DFT results

r2SCAN meta-GGA gives a substitutional Te impurity in diamond cubic Si (uncharged) (remark: rough, as its electronic state depends on the k-points; sensitive to a small gap between the defect's levels) a smallest eigenvalue of the on-site force-constant matrix of Te of 7.8 eV/Å², a Te self-force constant in the principal direction of intermediate stiffness of 7.8 eV/Å² and a largest eigenvalue of the on-site force-constant matrix of Te of 8.9 eV/Å².